TASK run on interstitial hydrogen near the interface between amorphous La₂O₃ and the underlying amorphous SiO₂, distance to interface 2 = 5.3 Å, in a-La₂O₃, CN(O) = 1 at q = +1, CN(La) = 3 at q = -1 (remark: one site in one model; shallow levels aren't counted) finished: equilibrium trap charge state with EF at Ev of a-La₂O₃ = 1 e, q(EF = E_CBM), a-La₂O₃ = -1 e
DFT-HSE06 run on missing O atom near the interface of amorphous La₂O₃ with amorphous HfO₂, a-La₂O₃ side, 3.5 Å from interface 1, site with 4 La nearest neighbors (remark: one site in one model; shallow levels aren't counted; the defect moves or rebonds away from this site; includes a wider rearrangement of the stack; a charge that is stable in HSE06 wasn't tried in r2SCAN; a lower structure may be missing) finished: equilibrium trap charge state with EF at Ev of a-La₂O₃ = 2 e, q(EF = E_CBM), a-La₂O₃ = -2 e